Within PET-OMAD-S (machine-learned potential), a neutral Ga vacancy (next to 4 Sb) in Ga3AsSb2 [I-4m2, tetragonal] (30-atom supercell, elemental reference states) is found to have a formation enthalpy of 1.78 eV. A neutral C vacancy in silicon carbide [I-4m2, tetragonal] (+1% biaxial (001) strain, 32-atom supercell, Si-rich conditions) was studied in RPBE (remark: doubtful: it includes the strain energy of another functional's geometry), where its formation enthalpy equals 4.10 eV. Within RPBE, a neutral Ni vacancy in nickel oxide [R-3m, rhombohedral] (28-atom cell, O-rich growth conditions) (remark: doubtful: it includes the strain energy of another functional's geometry) is found to have a formation enthalpy of -1.04 eV. A neutral Cl vacancy (site 1 of 3) in KNa4Cl5 [C2/m] (30-atom cell, from the pure elements) was studied in PBE (remark: doubtful: it relaxed to a cell whose proportions differ from the given one's by over 8%), where its formation enthalpy equals 4.44 eV.